- RuAsSe (P-1): r2SCAN+rVV10 modulus of rigidity 101 GPa, Young's modulus of elasticity 249 GPa
- Y2Cu3Ga5 (P4mm): GGA-PBEsol modulus of rigidity 45 GPa, Young's modulus of elasticity 118 GPa
- CuZn2Sb2O8 (C2/m): r²SCAN modulus of rigidity 50 GPa, Young's modulus of elasticity 134 GPa
- Mg2InSbSe2 (Imm2): r²SCAN modulus of rigidity 18 GPa, Young's modulus of elasticity 48 GPa